Simulation summary

Q: What does optB86b-vdW give for matlockite-type BaClF (P4/nmm)?
A: The theoretical lowest direct bandgap is 5.36 eV.

Q: What does B3LYP give for zirconium(III) iodide (Pmmn) (remark: it relaxed far from the starting structure)?
A: The theoretical lowest direct bandgap is 1.77 eV.

Q: What does HSE06 give for Rb2Cu2TiS4 (P4_2/mcm)?
A: The theoretical lowest direct bandgap is 3.05 eV.

Task: estimate the optB86b-vdW result for antifluorite Rb2O (Fm-3m).
Answer: theoretical lowest direct bandgap 2.08 eV

Task: estimate the G0W0 from r2SCAN result for α-magnesium dihydride (geometry optimized with r2SCAN).
Answer: theoretical lowest direct bandgap 7.26 eV

Task: estimate the HSE06 result for Na3MoO4Cl (P4/nmm).
Answer: theoretical lowest direct bandgap 6.08 eV

Q: What does SCAN give for Na2Ga2GeS6 (Fdd2)?
A: The theoretical lowest direct bandgap is 3.16 eV.
Experiment gives Na2Ga2GeS6 (Fdd2) a band gap of 3.1 eV (orthorhombic).

Task: estimate the RPBE result for CsBi3Se5 (Pnma).
Answer: theoretical lowest direct bandgap 1.15 eV